## Hg2Cd (space group I4/mmm)
r2SCAN results
D(E) averaged from about 0.2 eV below to about 0.2 eV above EF: 0.289 states/eV per atom
average electron speed at the Fermi level: 11.03 10⁵ m/s

## ZrPtSe4 (space group P-3m1), uniaxially strained by -3% along [11-20], zero transverse strain
GFN1-xTB (tight binding) results
remark: doubtful: it relaxed to a cell whose proportions differ from the given one's by over 8%
D(E) averaged from about 0.2 eV below to about 0.2 eV above EF: 0.383 states/eV per atom
elastic strain energy: 6.473 meV/atom
axial stress under uniaxial loading (tensile positive): -3.295 GPa

## TiMoN2 (space group P-3m1)
PW91 results
remark: doubtful
D(E) averaged from about 0.2 eV below to about 0.2 eV above EF: 0.278 states/eV per atom

## Fe5CoPtNi (space group P4/mmm), uniaxial [010] strain of +1.6%
PBEsol results
D(E) averaged from about 0.2 eV below to about 0.2 eV above EF: 1.009 states/eV per atom
spin polarisation near the Fermi level: -41.42 %
largest atomic spin magnetic moment: 2.597 μB
elastic strain energy: 0.491 meV/atom
axial stress under uniaxial loading (tensile positive): 0.867 GPa

## ZrNb4N5 (space group I4/mmm)
PBE results
D(E) averaged from about 0.2 eV below to about 0.2 eV above EF: 0.389 states/eV per atom

## Si2CGe (space group P3m1)
LDA results
D(E) averaged from about 0.2 eV below to about 0.2 eV above EF: 0.253 states/eV per atom

## BaSn3O6 (space group R3m)
PBEsol results
D(E) averaged from about 0.2 eV below to about 0.2 eV above EF: 0.207 states/eV per atom

## TiVO4 (space group Cmmm)
PBE results
remark: doubtful: the average over energy may be far from the value at the Fermi level itself, and can even change the other way
D(E) averaged from about 0.2 eV below to about 0.2 eV above EF: 0.488 states/eV per atom